Calculated properties

Within GGA-PBEsol, Mg2Cd2Hg2TeS5 (C2) (-3% uniaxial strain along [010]) is found to have a lowest optical-branch frequency at the BZ center (negative for an imaginary mode) of 20.81 1/cm.
Within LDA, ordered Sn0.5Ge0.5O (P4mm, no. 99) is found to have a lowest optical-branch frequency at the BZ center (negative for an imaginary mode) of 96.22 1/cm.
Within GGA-PBEsol, ordered Sn0.25Si0.75 (Imm2, no. 44) (-0.8% [001] uniaxial strain) is found to have a lowest optical-branch frequency at the BZ center (negative for an imaginary mode) of 42.67 1/cm.
Ag1 Al1 S2 (P63/mmc, no. 194) was studied in r²SCAN, where its lowest optical-branch frequency at the BZ center (negative for an imaginary mode) equals 17.29 1/cm, its average electronic part of the relative permittivity equals 6.352, its direction-averaged n(0) equals 2.520 and its signed birefringence (nε − nω) equals 0.248. Measurements on Ag1 Al1 S2 (chalcopyrite, I-42d) find a refractive index of 2.3.
Within r²SCAN, rock-salt BaO (Fm-3m) (+0.5% biaxial strain in the (110) plane) is found to have a lowest optical-branch frequency at the BZ center (negative for an imaginary mode) of 92.10 1/cm.
Within r²SCAN, Cd1 S2 Te3 Zn4 (R3m, no. 160) (ε_biax = +1.6% in the (10-10) plane) is found to have a lowest optical-branch frequency at the BZ center (negative for an imaginary mode) of 28.86 1/cm.
Within PET-MAD-S 1.6 (machine-learned potential), Al1 As1 In1 Sb1 (P2221, no. 17) is found to have a lowest optical-branch frequency at the BZ center (negative for an imaginary mode) of 43.37 1/cm.
Within GGA-PBEsol, Ba2 Bi1 F2 Sb1 Zn2 (P4mm, no. 99) (remark: doubtful) is found to have a lowest optical-branch frequency at the BZ center (negative for an imaginary mode) of 26.30 1/cm.
Within HSE, In1 Na2 O4 Y1 (P2/m, no. 10) is found to have a lowest optical-branch frequency at the BZ center (negative for an imaginary mode) of 108.7 1/cm.
Ga4BAs5 (I-4m2) was studied in GGA-PBEsol, where its lowest optical-branch frequency at the BZ center (negative for an imaginary mode) equals 59.11 1/cm.
Within r²SCAN, Ag4 Pd1 Pt1 (Pmmm, no. 47) is found to have a lowest optical-branch frequency at the BZ center (negative for an imaginary mode) of 47.90 1/cm.
AlNbMo4 (P-3m1) was studied in HSEsol, where its lowest optical-branch frequency at the BZ center (negative for an imaginary mode) equals 160.4 1/cm.
Within GFN1-xTB (tight binding), Al3 As1 P2 (I-4m2, no. 119) (ε_biax = +1% in the (001) plane) is found to have a lowest optical-branch frequency at the BZ center (negative for an imaginary mode) of 84.23 1/cm.
Within GGA-PBEsol, C15 LaRu2 (Fd-3m, no. 227) is found to have a lowest optical-branch frequency at the BZ center (negative for an imaginary mode) of -53.07 1/cm.
Within PET-OMat-S (machine-learned potential), Cd1 Cu1 Hg1 Mg1 O4 (Cm, no. 8) is found to have a lowest optical-branch frequency at the BZ center (negative for an imaginary mode) of 49.29 1/cm.
Within PET-MAD-S 1.6 (machine-learned potential), CaZnSn (P63mc) is found to have a lowest optical-branch frequency at the BZ center (negative for an imaginary mode) of 87.58 1/cm.